Computed values

At the r²SCAN+U level, orthorhombic Cr2Mo3O12 [Pbcn] shows a formation energy of -2.06 eV per atom. According to r2SCAN, AgAsBa [P6$_{3}$/mmc, no. 194] has a formation energy of -0.95 eV per atom. At the r²SCAN+rVV10 level, BaSe$_{4}$SiSr [P2$_{1}$/m, no. 11] shows a formation energy of -1.65 eV per atom. According to r2SCAN, Sr2PtH6 [I4/mmm] has a formation energy of -0.54 eV per atom.